Crystal & Symmetry & System & Theory & Remark & Transverse orbital magnetoresistance Δρ/ρ at Bλ = 100 T nm (averaged over three axes) [%] & Transverse orbital magnetoresistance Δρ/ρ at Bλ = 1000 T nm (averaged over three axes) [%] & Relative resistivity change from orbital motion in a longitudinal magnetic field, averaged over three axes at Bℓ = 100 T nm [%] & Relative resistivity change from orbital motion in a longitudinal magnetic field, averaged over three axes at Bℓ = 1000 T nm [%] \\
\hline
hexagonal In1 Lu1 Pd1 & P-62m, #189 & r²SCAN geometry & r2SCAN + Boltzmann transport with a constant mean free path & not checked against measurements & 2.4 & 52 & 0.96 & 15 \\
Cu2Cd Laves phase & P63/mmc & r2SCAN structure & r2SCAN + Boltzmann transport with a constant mean free path & not checked against measurements & 4.5 & 74 & 2.4 & 34 \\
hexagonal La1 Ni1 Zn1 & P-62m, #189 & r²SCAN geometry & r2SCAN + spin-orbit coupling + Boltzmann transport with a constant mean free path & not checked against measurements & 2.8 & 55 & 1.5 & 25 \\
MnP-type MoAs & Pnma & r2SCAN structure, axes b < a < c & r2SCAN + spin-orbit coupling + Boltzmann transport with a constant mean free path & not checked against measurements & 1.3 & 29 & 0.57 & 10 \\